| compound | symmetry | case | theory | remark | result |
|---|---|---|---|---|---|
| free-standing β-Ga₂O₃ (001) slab (C2/m phase) with 6 cation layers | - | indexed on a 12.2 × 3.0 × 5.8 Å cell, 2×1 cell, with 2 H2O taken up on each face per 37 Å² cell | LDA on r2SCAN+rVV10 geometries | not checked against measurements | energy relative to the bulk β (C2/m) phase and free H2O at 0 K -76.2 meV per cation |
| gas-phase dissociation toluene → Ph + CH3 | - | - | r2SCAN-D4//ωB97X-D3(BJ) | not checked against measurements | bond cleavage energy at 0 K 4.01 eV |
| MoCl4 adsorbed on Mo(110) precovered with 7.1 CH3 per nm² | - | 1.12 nm² cell | rev-vdW-DF2 | this method missed its lab check on clean surfaces | adsorbate binding energy (negative = attractive) -2.31 eV |
| 4H-SiC | - | point defect Zn_C, 4H polytype, hexagonal (h) C site, charge -1, 1 unpaired electron, no free-carrier scattering, 1e20 defects/cm³, 300 K, relaxation-time approximation | r2SCAN + T-matrix and Boltzmann transport | this method missed its lab check on dopants that give free carriers; the defect's scattering is probably a little low; leaves out scattering by the defect's spin or reorientation; rough, as its electronic state depends on the k-points | phonon frequency f_50 at 50% of the accumulated κ_ph 2.4 THz; phonon MFP at 50% thermal conductivity accumulation 1100 nm |
| HN(CH₃)₂* → N(CH₃)₂* + H* on the N-terminated ε-TaN(101̄1) surface | - | - | RPBE//rev-vdW-DF2 | not checked against measurements | ΔE_rxn (species adsorbed separately) -0.75 eV |
| Al | Fm3̄m | in shear on (110) along [1-10], other stresses relaxed | DFT (r2SCAN) | past the first instability in r2SCAN | shear component of the Cauchy stress at an imposed shear strain of 20% 6.10 GPa; shear component of the Cauchy stress at an imposed shear strain of 21% 6.06 GPa; shear component of the Cauchy stress at an imposed shear strain of 21.9% 5.92 GPa; shear component of the Cauchy stress at an imposed shear strain of 22.8% 5.65 GPa; shear component of the Cauchy stress at an imposed shear strain of 24.5% 4.46 GPa |
| interstitial H in amorphous In-Ga-Zn oxide (In:Ga:Zn = 1:3:2) | - | 168-atom sample no. 4, Fermi level at the conduction band minimum, against ½H2 | hybrid DFT (HSE06) | a learned potential made the glass; not checked against measurements | formation energy at the most stable site in charge state +1 -0.73 eV; ΔE_f(q = -1) at the lowest-energy site, with q = -1 limited to the hydride 0.49 eV; formation energy E_f at the most favorable site for OH with two neighboring trapped electrons at charge -1 -0.29 eV |
| amorphous HfO2 with 6.7 OH per nm² | - | reaction O-H* + HfCp(NMe2)3 → O-Hf(C5H5)(NMe2)2* + HNMe2 (HfCp(NMe2)3 = (cyclopentadienyl)tris(dimethylamido)hafnium) at a full inhibitor layer of bis(dimethylamino)dimethylsilane (bound by SiMe2(NMe2)2 + H* → SiC4H12N* + C2H7N; 1.7 per nm²), less one molecule per cell,, 1.19 nm² cell | ωB97M-V//r2SCAN+rVV10 | not checked against measurements; from a constrained structure, not a true saddle; one patch of a glass that a learned potential made | transition-state energy relative to the separated reactants -1.07 eV; activation energy from the adsorbed state 0.51 eV; increase in TS energy caused by the inhibitor, relative to the uninhibited surface, each at its best site 0.74 eV |
| GaAs | F4̄3m | (111) coherent twin boundary, a rotation twin, with 2×10²⁰ free electrons per cm³ | DFT (r2SCAN) | not checked against measurements | fault energy per unit area 25.8 mJ/m² |
| amorphous hydrogenated silicon carbonitride (a-SiCN:H) containing 39 at.% hydrogen (Si₃₆N₂₂C₂₈H₅₄ model) | - | reaction Si-H + HCl → Si-Cl + H2 of one molecule with one Si-H bond, at one 1.5 Å bond picked for a low transition state, with the attacked Si bonded to 1 H, 2 N and 1 C, and the leaving H to 1 Si, in the product | r2SCAN+rVV10 | the glass is a bond-switching model | Si–Cl_mol distance at the attacked Si 2.13 angstrom |
| amorphous Ga-Zn-O with Ga:Zn = 1:2 | - | Zn atom (bonded to 4 O; 3.27 Å from the defect) at an O vacancy holding one H (charge +1; as H on metal; the missing O was bonded to 2 Ga and 1 Zn; nearest metals Ga at 1.7 Å, Zn at 2.9 Å, Ga at 3.0 Å, Zn at 3.4 Å and Zn at 3.4 Å) | DFT (r2SCAN) | such values missed their lab check; a learned potential made the glass | zinc-67 quadrupolar coupling C_Q 17.3 MHz; asymmetry parameter η of the electric field gradient tensor 0.70 |
| reaction Ru(PhEt)(chd)* + O* → Ru(cyclo[C(CHCH3)CHCHCHCHCH])(chd)* + OH* on Ru(0001) precovered with 5.0 O per nm² | - | 1.59 nm² cell, PhEt: ethylbenzene, chd: 1,3-cyclohexadiene | rev-vdW-DF2 | this method missed its lab check on clean surfaces' barriers | activation energy relative to the separately adsorbed reactants 1.48 eV |
| gaseous GeMe(vinyl) | - | name: methyl(vinyl)germanium | B2GP-PLYP-D3(BJ)//ωB97X-D3(BJ) | not checked against measurements | ionization energy without geometry relaxation 8.25 eV; adiabatic ionization potential 7.79 eV; vertical electron affinity 0.54 eV; adiabatic electron affinity E_ea 0.71 eV; anion vertical detachment energy 0.79 eV |
| wurtzite AlN with Sc on 25% of the cation sites, with the dopants confined to every second basal plane | - | stress-free, Al36Sc12N48 cell, single domain | DFT-LDA | - | stress-form piezoelectric constant (e33) 2.07 C m⁻²; stress-form piezoelectric constant (e31) -0.68 C m⁻²; stress-form piezoelectric constant (e15) -0.33 C m⁻²; clamped-film piezoelectric coefficient e31,f -1.77 C m⁻² |
| a-InGaZnO₄ (cooling rate 270 K/ps) | - | O atom (of a hydroxyl; neighbours Ga at 1.92 Å (which has 5 O), Zn at 2.01 Å (4 O), In at 2.50 Å (5 O); H at 0.971 Å; 0.97 Å from the defect) at interstitial H (charge -1; as a hydroxyl; nearest metals Zn at 2.4 Å, Ga at 2.4 Å, Ga at 2.5 Å, In at 2.7 Å and Zn at 2.7 Å) | DFT (r2SCAN) | such values missed their lab check; a learned potential made the glass; the structure isn't a minimum in HSE06; it may ionize in a larger cell; metals trap two of the electrons, and in HSE06 such forms are almost never as stable as charge +1 | ¹⁷O quadrupolar coupling constant C_Q 6.69 MHz; asymmetry parameter η of the electric field gradient tensor 0.75 |
| wurtzite-type Ga₀.₇₅Sc₀.₂₅N containing O at 12.5% of anion sites and charge-balancing cation vacancies at 4.17% of cation sites | - | stress-free, one quasi-random Ga34Sc12N42O6 cell, single domain | hybrid DFT (HSE06) | the same calculation in r2SCAN+rVV10 missed its lab check | piezoelectric tensor component d33 8.3 pm/V; piezoelectric tensor component d31 -3.1 pm/V; piezoelectric tensor component d15 -2.8 pm/V; d33,f with in-plane substrate clamping, along c 5.66 pm/V |
| wurtzite GaN with In on 8.33% of the cation sites | - | (0001) film at +1% biaxial strain, one quasi-random Ga44In4N48 cell, single domain | DFT-LDA | not checked against measurements | C11 333 GPa; C12 121 GPa; C13 96 GPa; C33 367 GPa; C44 92 GPa |
| baddeleyite (ZrO₂) | - | point defect Ru_Zr, net spin 1 μB at charge -1 and 0 μB at charge -2 | DFT (r2SCAN) | - | configuration-coordinate difference ΔQ between the q = -1 and q = -2 equilibrium geometries 2.19 amu^½ Å; max. atomic displacement, -1/-2 0.17 angstrom |
| L1_2 Al₃Sc(111)/Si/L1_2 Al₃Sc(111) junction with 8.1 Si atoms/nm² | - | listed from the bottom up, close-packed rows parallel, the two leads twinned | r2SCAN + Landauer transport | this method missed its lab check on sharp joins of pure metals; an idealized interface | specific resistance 0.981 fΩ m²; mean electron reflectance 34.6 %; Landauer conductance per unit cross-sectional area 0.3528 ×10¹⁵ S/m² |
| amorphous SiO₂ surface carrying 4.1 × 10¹⁴ OH/cm² | - | band of the O-H stretch of OH bonded to Si (one mode per cell) at the reacting site before the step O-H* + SiMe3(OEt) → O-SiMe3* + EtOH, 1.5 nm² cell | rev-vdW-DF2 | one small patch, and a learned potential made the glass | mean internuclear distance r of the bonds taking part in the stretch 0.971 angstrom |
| reaction CNH2* → CNH* + H* on β-Mo2N(001) | - | - | non-spin-polarized r2SCAN+rVV10//rev-vdW-DF2 | the same calculation in rev-vdW-DF2 missed its lab check; these minima needn't be the lowest | forward energy barrier measured from the nearest reactant-side minimum along the reaction path 1.360 eV; reverse barrier height measured from the first local minimum past the saddle point 1.165 eV |
| initially clean α-MoO₃(010) slab in which 3.1 oxygen atoms per nm² have each been exchanged for 2 F | - | reaction O(surface) + F2(g) → 2 F(surface) + 1/2 O2(g), 1.29 nm² cell | RPBE//r2SCAN+rVV10 | not checked against measurements; a rebuilt layer, which a real surface needn't reach; the slab may be too thin | mean differential reaction energy over the range from zero to this coverage -3.41 eV |
| gaseous SiF4(NH3) | - | name: amminetetrafluorosilicon | CCSD(T)//ωB97X-D3(BJ) | not checked against measurements | ionization energy without geometry relaxation 13.33 eV; IP_ad (cation is a complex of weakly interacting fragments) 10.05 eV |
| H interstitial near the m-HfO₂(001)/a-SiO₂ interface | - | 2.3 Å into the monoclinic HfO2 from interface 2, bonded to 1 O at charge +1, bonded to 2 Hf at charge -1 | TASK | one site in one model; its depth differs with its charge; the same calculation in HSE06 missed its lab check | effective correlation energy U for defect charge q = 0 -4.47 eV |
| vitreous GeO₂ | - | reaction Ge-O + H2 → Ge-H + H-O of one molecule with one Ge-O bond, lowest found in a search over such bonds | rev-vdW-DF2 on r2SCAN+rVV10 geometries | the same calculation in r2SCAN+rVV10 missed its lab check on reaction energies; a learned potential made the glass; reducing the cations instead may be far more favourable | energy of reaction from the separated gas molecule and glass, negative when energetically favored -0.77 eV |
| amorphous In-Ga-Zn oxide (In:Ga:Zn = 1:3:6) | - | metal with a share of the trapped electrons at interstitial H (charge -1; with two electrons trapped on metals) | LAK ΔSCF on r2SCAN geometries | not checked against measurements; a learned potential made the glass; without the cell's charged background, about 0.2 eV higher per unit of positive charge; some sites may ionize in a larger cell; some sites include a lasting rearrangement of the glass; most sites are probably less stable than at charge +1 | mean In 3d core-level binding-energy shift over 11 In sites (relative to the In mean in the defect-free film) -0.51 eV; In 3d CLS (min. of 11 In sites, site BE minus average In BE in the defect-free film) -0.99 eV; In 3d binding energy minus its mean over In atoms in the defect-free film, highest of 11 sites where the atom in question is In -0.06 eV; mean Zn 2p core-level binding-energy shift over 10 Zn sites (relative to the Zn mean in the defect-free film) -0.16 eV; Zn 2p CLS (min. of 10 Zn sites, site BE minus average Zn BE in the defect-free film) -1.17 eV; Zn 2p binding energy minus its mean over Zn atoms in the defect-free film, highest of 10 sites where the atom in question is Zn 0.41 eV |
| hydroxylated α-Al2O3(0001), with 15.3 bridging OH per nm² | - | reaction O-H* + B2H6 → O-B2H5* + H2 (first ligand exchange), 1.37 nm² cell | r2SCAN+rVV10 | not checked against measurements | ΔE_ads before reaction (negative if bound) -0.41 eV; overall reaction energy at the best site found, separated reactants to separated products -0.95 eV |
| rhodium interstitial in amorphous TaB₂ | - | relaxed from the largest voids, mean over sites | RPBE on r2SCAN geometries | not checked against measurements; a learned potential made the glass | E_sol vs. bulk Rh -0.09 eV |
| missing O atom near the interface of amorphous HfO₂ with amorphous InGaZn₄O₇ | - | 6.6 Å into the amorphous InGaZn4O7 from interface 2, at a site bonded to 1 Ga + 1 In + 2 Zn | TASK | one site in one model; the glass itself may hold the carrier; a lower structure may be missing; the same calculation in HSE06 missed its lab check | defect level (+2/0) above E_V of a-InGaZn₄O₇ 1.67 eV |
| MoS₂/Al₂Se₃ heterobilayer with polar α-In₂Se₃-type Al₂Se₃ | - | 2×2 on √3×√3 cells, rotated by 30°, the polar layer strained to fit, the polar layer's dipole away from MoS2, which lies on its sixfold side | HSE06 on r2SCAN+rVV10 geometries | not checked against measurements | computed E_g 1.63 eV |
| AlAs | F4̄3m | shifted (110) APB, after sliding sideways from the ideal structure, repeated every 30 Å | HSE06 on r2SCAN geometries | not checked against measurements; a shift away from the gap comes only from the repetition | computed BGN 0.187 eV; valence-band offset relative to the perfect crystal (positive when the edge is higher) 0.217 eV; conduction band offset relative to the perfect crystal (positive upward) 0.030 eV |
| OsAl | Pm3̄m | point defect Al_Os | PBEsol + dilute-defect thermodynamics with r2SCAN vibrations | not checked against measurements; uses lower magnetic states in which it wasn't relaxed | log10 of the equilibrium defect concentration per lattice site at 400 °C in the stoichiometric crystal -7.2; log₁₀ of the thermal-equilibrium defect concentration per lattice site at 400 °C for an 0.2 at.% Al excess -2.7; log₁₀ of the thermal-equilibrium defect concentration per lattice site at 400 °C for an 0.2 at.% Os excess -11.8 |